1. cubic perovskite barium metasilicate: r2SCAN+rVV10 E_f -2.8 eV per atom; vs observed: BaSiO3 (P212121): formation enthalpy -1597 kJ/mol (298 K)